DFT results

We ran PBEsol on r2SCAN+rVV10 geometries on a free-standing HfO2 slab (parent phase: monoclinic P21/c, orientation: (010), cation layers: 6) (with 3 H2O taken up on each face per 26 Å² cell) (remark: the same calculation in r2SCAN+rVV10 missed its lab check) and found that its surface energy (mean of both faces, relative to the crystal and free H2O at 0 K) is -0.64 J/m2 and its energy change from the bare film (per H2O taken up, negative if favorable) is -1.163 eV.

We ran optB88-vdW//rev-vdW-DF2 on the reaction CCHCHCHC* + O* → CCHCCHC* + OH* on Ru(0001) (remark: the same calculation in rev-vdW-DF2 missed its lab check; the barrier may be too low, as DFT didn't follow the whole path) and found that its activation barrier from the separately adsorbed reactants is 2.54 eV.

When an O atom (neighbours Ga at 1.84 Å (which has 4 O), Zn at 1.86 Å (4 O), In at 2.21 Å (6 O); 2.34 Å from the defect) at an O vacancy holding one H (charge +1; as H on metal; the missing O was bonded to 1 In and 2 Ga; nearest metals Ga at 1.9 Å, Ga at 2.1 Å, In at 2.3 Å, Zn at 2.8 Å and Zn at 3.1 Å) in InGaZnO4 in the amorphous state is calculated with LAK on r2SCAN geometries (remark: such values missed their lab check; a learned potential made the glass; includes a lasting rearrangement of the glass), the quadrupole coupling C_Q of ¹⁷O is 4.37 MHz and the field-gradient asymmetry η is 0.21.

We ran r2SCAN ΔSCF on r2SCAN+rVV10 geometries on a C atom (in C8H23HfN4; bonded to 3 H and N; C-N 1.45 Å; one of 2 alike) of the adsorbed product of the step O-Hf(NEtMe)3* + Me2NNH2 → O-Hf(NEtMe)2(NHNMe2)* + HNEtMe (earlier: Hf(NEtMe)4 binds at O-H and loses NEtMe as HNEtMe) on (101) face of alpha-cristobalite SiO2 carrying 4.9 hydroxyls per square nanometre as single silanols (coverage 0.61 per nm²) (remark: not checked against measurements; the product may have lower forms) and found that its core-level C 1s binding-energy shift (relative to C bonded to 3 H and N in gaseous Me2NNH2) is -0.62 eV, its initial-state part of the C 1s shift (relative to C bonded to 3 H and N in gaseous Me2NNH2) is 0.37 eV and its final-state (screening) part of the C 1s shift (relative to C bonded to 3 H and N in gaseous Me2NNH2) is -0.99 eV.

When the aqueous equilibrium [Co(NH3)3(H2O)3]²⁺ + NH3 ⇌ [Co(NH3)4(H2O)2]²⁺ + H2O is calculated with LC-ωPBE-D3(BJ)/SMD//B3LYP-D4 with no outer waters (remark: the same calculation in ωB97M-V/SMD missed its lab check; the method's mean absolute error on like measurements is 8.8 log units), the log10 of the binding constant at 25 °C is 5.0.

We ran TASK on r2SCAN+rVV10 geometries on the Al(111)/wz-Al0.67Sc0.33N(0001)/Al(111) heterostructure under short-circuit conditions (8 cation planes thick, ordered alloy with zigzag chains of the rarer cation, fcc Al strained to fit the film, abrupt single-domain model, with 1 N added for each outermost cation at its top interface, polarized toward the top interface) (remark: not checked against measurements; an electrode reconstructed; a band edge is near the Fermi level in r2SCAN+rVV10, so carriers may spill into the film; an electrode reconstructed in the reference capacitor) and found that its shift of the top interface's electron barrier from the stoichiometric interface's is -1.17 eV.

When diffusion of the interstitial N along the Σ3 (111)[1-10] symmetric tilt grain boundary in CsCl-type NiAl is calculated with PBEsol (remark: not checked against measurements), the migration barrier (along [1-10]) is 1.04 eV, the migration barrier (along [11-2]) is 1.04 eV, the migration barrier in the easiest direction minus the bulk's is 0.53 eV and the migration barrier in the easiest direction minus the bulk's, plus the segregation energy is -0.63 eV.

We ran B2GP-PLYP-D3(BJ)//ωB97X-D3(BJ) on the electron-attachment-induced cleavage of vapor-phase GeCl2Br into neutral GeCl2 and the atomic bromine anion (remark: not checked against measurements) and found that its thermochemical threshold energy at 0 K is -1.84 eV.

We ran r²SCAN on the Σ89 (994)[1-10] symmetric tilt grain boundary in bcc W (remark: not checked against measurements) and found that its work of separation to the crystal's plain, relaxed faces is 4.76 J/m² and its work of cleaving the perfect crystal on the boundary's planes is 7.76 J/m².

We ran B2GP-PLYP-D3(BJ)//ωB97X-D3(BJ) on the gas-phase dissociative ionization e⁻ + H2O → OH + H⁺ + 2 e⁻ (remark: not checked against measurements) and found that its thermochemical threshold energy at 0 K is 18.50 eV.

We ran optB88-vdW//rev-vdW-DF2 on an adlayer of Al(CH3) on Ir(111) (1.03 nm² cell) (remark: not checked against measurements; at best metastable in rev-vdW-DF2; a forced packing, past saturation) and found that its mean formation energy per adsorbate (12.6 per nm², against Al(s), CH4(g) and H2(g)) is -0.25 eV.

We ran scalar-relativistic MP2 on the Na + Sn system (two neutral atoms in free space) (lowest electronic state found, head-on collision, by centre-of-mass energy) (remark: not checked against measurements) and found that its distance of closest approach (at 1000 eV) is 0.511 Å and its distance of closest approach (at 3000 eV) is 0.341 Å.

We ran ωB97M-V//ωB97X-D3(BJ) on gaseous AsO2Br (name: bromodioxoarsenic) and found that its O 2p share of the orbital emptied by vertical ionization is 84 %, its Br 4p share of the orbital emptied by vertical ionization is 14 % and its root-mean-square radius of the orbital emptied by vertical ionization is 1.6 Å.

We ran PBEsol on r2SCAN geometries on an As vacancy at the coherent (111) twin boundary in cubic indium monoarsenide (InAs) in F-43m, no. 216 (a rotation twin, charge +1) (remark: not checked against measurements; the reference site may not be converged) and found that its segregation energy (on the site nearest the fault plane, negative if bound, from the side of the polar fault on which the guest's energy is lower) is -0.043 eV.

When a Zn atom (neighbours O at 1.98, 1.98 and 1.99 Å; nearest metal Ga at 2.90 Å; 1.92 Å from the defect) at an O vacancy holding one H (charge 0; as H on metal; the missing O was bonded to 1 Ga and 2 Zn; nearest metals Ga at 1.8 Å, Zn at 1.9 Å, Zn at 2.1 Å, Zn at 3.2 Å and Zn at 3.2 Å) in amorphous 1:1:4 indium-gallium-zinc oxide is calculated with r²SCAN (remark: a learned potential made the glass; this form is never the stable one in HSE06), the net s spin on the atom (in its PAW sphere) is 0.024 electrons, the net p spin on the atom (in its PAW sphere) is 0.028 electrons and the net d spin on the atom (in its PAW sphere) is 0.013 electrons.

When a free-standing 0.63 nm thick (110) film of RuAl in Pm-3m (3 atomic layers, with 7.9 H atoms/nm² adsorbed in an ordered layer on the top face, 300 K, current along [1-10]) is calculated with RPBE on rescaled r2SCAN geometries (remark: not checked against measurements; functionals differ widely on its moments), the ballistic conductance per width is 6.08 G₀/nm, the ballistic conductance per cross-sectional area is 0.735 ×10¹⁵ S/m², the ratio to the bulk's ballistic conductance per area is 0.554, the ratio to the bulk's conductivity (at the same constant relaxation time) is 0.428 and the ratio to the clean film's ballistic conductance (along the same crystal direction) is 0.840.

When the electron-attachment-induced cleavage of vapor-phase GeH2F2 into neutral GeH2F and the atomic fluorine anion is calculated with PBE0-D3(BJ)//ωB97X-D3(BJ) (remark: not checked against measurements), the thermochemical threshold energy at 0 K is 2.14 eV.

When the dissociation step *CH2CH → *CH2 + *CH on the (110) facet of Mo is calculated with harmonic transition-state theory on RPBE//rev-vdW-DF2 (remark: the barrier may be far too high, as the path may not begin at the reactant's lowest pose; only an estimate, as no saddle converged), the log10 of the forward rate constant in s⁻¹ (200 °C) is 3.8, the log10 of the forward rate constant in s⁻¹ (300 °C) is 5.5, the log10 of the forward rate constant in s⁻¹ (400 °C) is 6.7 and the log10 of the backward rate constant in s⁻¹ (300 °C, per site at unit coverages) is 0.3.

When the reaction Cu(acac)2 → Cu(acac)* + acac* (dissociative adsorption) on bare Rh(111) surface (0.99 nm² cell) is calculated with RPBE//r2SCAN+rVV10 (remark: not checked against measurements; its electronic state is in doubt; r2SCAN+rVV10's magnetism here may be an artefact), the reaction energy (from the separated reactants to the product) is 0.70 eV.

When an In atom (bonded to 6 O at 2.06 to 2.36 Å) in amorphous In-Zn oxide (In:Zn = 5:1) (defect-free, quenched sample 1) is calculated with r2SCAN with semicore states (remark: such values missed their lab check, which had only other elements; a learned potential made the glass), the quadrupole coupling C_Q of ¹¹⁵In is -259 MHz.

We ran DD-RSH-CAM on F at an interstitial site in corundum-type gallium sesquioxide (remark: a lower state may be missing; the host's gap may be too wide; this method missed its lab check) and found that its transition level above valence band (+3/+1) is 1.83 eV, its transition level below conduction band (+3/+1) is 4.07 eV, its transition level above valence band (+1/-1) is 3.56 eV and its transition level below conduction band (+1/-1) is 2.34 eV.

We ran DD-PBE0 on HSE06 geometries on C substituting for Al neighboring H at an interstitial site in α-aluminum(III) oxide (charge +1, spin 1/2, about C1 symmetry, nucleus: H with 1 O at 0.98 Å, part of the defect, 2.16 Å from the atom with the most spin) (remark: this charge is never the stable one) and found that its isotropic ¹H hyperfine coupling a is 0.15 MHz, its axial ¹H hyperfine coupling b (A∥ = a + 2b) is 4.05 MHz and its net spin on the atom (in its Voronoi cell) is 0.007 electrons.

We ran harmonic transition-state theory on rev-vdW-DF2 on SiCl2I* dissociation into SiCl2* and I* on the Si-terminated C49-TiSi2(021) surface (a < c < b) (remark: this method missed its lab check on barriers) and found that its log10 of the backward rate constant in s⁻¹ (300 °C, per site at unit coverages) is 3.4.

We ran PBE0-D3(BJ)//ωB97X-D3(BJ) on the dipolar dissociation (DD) channel e⁻ + Pt(PF3)2 → [PF3]⁻ + [Pt(PF3)]⁺ + e⁻ (gas phase) (remark: not checked against measurements) and found that its thermochemical threshold energy at 0 K is 10.82 eV.